{"compound": "4H-silicon carbide", "system": "arsenic–nitrogen complex (As_{Si}–N_{i}), 4H polytype, charge +1, spin 1/2, on the quasi-cubic site of Si, about C1 symmetry, nucleus: C with 4 Si at 1.85 to 1.90 Å, 2.76 Å from the atom with the most spin", "method": "DD-PBE0 on HSE06 geometries", "isotropic ¹³C hyperfine coupling constant [MHz]": 16.0, "¹³C anisotropic hyperfine parameter b (A∥ = a + 2b) [MHz]": 2.68, "site spin magnetisation (Voronoi-cell integration) [electrons]": 0.025}